Simulation summary

1. InGa3Al4N8 (space group P3m1), at 6 GPa: DFT (PBEsol) hole effective mass (harmonic mean over directions) 0.798 mₑ
2. VNi6Ge6 (space group P6/mmm): DFT (PBEsol) elastic constant C13 112.3 GPa, elastic constant C33 376.0 GPa, elastic constant C44 77.96 GPa, largest atomic spin magnetic moment 1.418 μ_B, Poisson's ratio (Voigt–Reuss–Hill average) 0.300, polycrystalline P-wave velocity 5.699 km/s
3. MgTi2O4 (space group Fd-3m), +1.2% uniaxial strain along [111]: PBEsol+DMFT largest lasting magnetic moment of any d shell in the paramagnetic regime 0.533 μ_B, largest equal-time local magnetic moment of any d shell 1.391 μ_B, quasiparticle mass enhancement 1.769
4. Mg2Pb3S3Se2 (space group Imm2), at 2 GPa: HSE06 hybrid DFT distance from Se to its farthest first-shell neighbor 2.959 angstrom, volume change -3.292 %
5. TaNbCo4 (space group P-3m1): HSE06 hybrid DFT net spin moment 1.59 μ_B/atom
6. CaAg2GeS3Se (space group P21): HSE06 hybrid DFT formation energy -0.81 eV/atom
7. Zn6SnS3Se4 (space group Cm): r2SCAN meta-GGA (remark: doubtful: it includes the strain energy of another functional's geometry) formation energy -0.65 eV/atom
8. Sn3S5Te (space group P31m): vdW-DF-cx electron effective mass 0.32 mₑ